r²SCAN, averaged at 300 K predicts that KZn4AsP2 in R3m has a mean hole effective mass mh* of 0.53 mₑ.

r²SCAN+rVV10, averaged at 300 K predicts that triclinic Ga4P4Se3S13 in P1 has a mean hole effective mass mh* of 0.94 mₑ.

r²SCAN+rVV10, averaged at 300 K gives Cd3PCl3 in P-3m1 a mean hole effective mass mh* of 22.26 mₑ.

a calculation of effective masses (r²SCAN on HSE06's structure, without spin-orbit coupling) predicts that tetragonal Ta3Ca2LiO10 in I-4m2 has a mean hole effective mass mh* of 3.55 mₑ, an electron density-of-states effective mass of 0.94 mₑ, an electron effective mass in the lightest direction of 0.30 mₑ, an energy separation to the next conduction band at the CBM of 0.21 eV, a hole density-of-states effective mass of 7.40 mₑ and a hole effective mass in the lightest direction of 2.40 mₑ.

a calculation of effective masses (r²SCAN on HSE06's structure, without spin-orbit coupling) predicts that wolframite indium orthotantalate in P2/c has a mean hole effective mass mh* of 2.92 mₑ, an electron density-of-states effective mass of 1.90 mₑ, an electron effective mass in the lightest direction of 0.73 mₑ, a maximum directional electron effective mass of 2.20 mₑ, an energy separation to the next conduction band at the CBM of 0.54 eV and a hole density-of-states effective mass of 4.31 mₑ.

r²SCAN, averaged at 300 K predicts that orthorhombic bismuth metasilicate in Cmcm has a mean hole effective mass mh* of 1.45 mₑ.

r²SCAN, averaged at 300 K gives trigonal Bi2SrO6 in P-31m a mean hole effective mass mh* of 5.30 mₑ.

r²SCAN+D4, averaged at 300 K gives trigonal Si2IBr in P3m1 a mean hole effective mass mh* of 1.05 mₑ.

r²SCAN, averaged at 300 K predicts that 3R-MoTe2 in R3m has a mean hole effective mass mh* of 1.44 mₑ.

r²SCAN, averaged at 300 K predicts that KMn2AsS in I4mm has a mean hole effective mass mh* of 0.48 mₑ.

r²SCAN+rVV10, averaged at 300 K gives orthorhombic Cr2CsNS2 in Pmm2 a mean hole effective mass mh* of 4.80 mₑ.

a calculation of effective masses (r²SCAN on HSE06's structure, without spin-orbit coupling) gives orthorhombic magnesium indate in Imma a mean hole effective mass mh* of 3.13 mₑ, an electron density-of-states effective mass of 0.25 mₑ, an electron effective mass in the lightest direction of 0.25 mₑ, a maximum directional electron effective mass of 0.26 mₑ, an energy separation to the next conduction band at the CBM of 3.09 eV and a hole density-of-states effective mass of 3.66 mₑ.

r²SCAN+rVV10, averaged at 300 K gives tetragonal ZnCdSi2As4 in I-4 a mean hole effective mass mh* of 0.42 mₑ.

r²SCAN, averaged at 300 K predicts that Ga3AsP2 in I-4m2 has a mean hole effective mass mh* of 0.391 mₑ.

r²SCAN+D4, averaged at 300 K predicts that Cu4SI2 in C2 has a mean hole effective mass mh* of 0.85 mₑ.

r²SCAN, averaged at 300 K gives monoclinic Zr3I2Br4 in Cm a mean hole effective mass mh* of 0.68 mₑ.

r²SCAN+rVV10, averaged at 300 K predicts that tetragonal CuLi3Cl4 in I4/mmm has a mean hole effective mass mh* of 0.97 mₑ.

r²SCAN+rVV10, averaged at 300 K predicts that orthorhombic AlSbSe3 in Cmc21 has a mean hole effective mass mh* of 1.02 mₑ.

r²SCAN+rVV10, averaged at 300 K predicts that orthorhombic BeCuKSiSe4 in Ama2 has a mean hole effective mass mh* of 0.78 mₑ.

r²SCAN+rVV10, averaged at 300 K gives trigonal Ba3Tl4S5 in P-3m1 a mean hole effective mass mh* of 0.86 mₑ.

r²SCAN, averaged at 300 K gives TlPb2Nb3O10 in C2/m a mean hole effective mass mh* of 20.59 mₑ.

r²SCAN+rVV10, averaged at 300 K gives orthorhombic Cr2Se2ICl in Pmm2 a mean hole effective mass mh* of 0.47 mₑ.

r²SCAN+rVV10, averaged at 300 K predicts that tetragonal Tl5Se2Cl in P4/ncc has a mean hole effective mass mh* of 0.25 mₑ.

a calculation of effective masses (r²SCAN on HSE06's structure, without spin-orbit coupling) predicts that monoclinic cadmium metagermanate in C2/c has a mean hole effective mass mh* of 2.95 mₑ, an electron density-of-states effective mass of 0.29 mₑ, an electron effective mass in the lightest direction of 0.26 mₑ, a maximum directional electron effective mass of 0.31 mₑ, an energy separation to the next conduction band at the CBM of 3.41 eV and a hole density-of-states effective mass of 4.46 mₑ.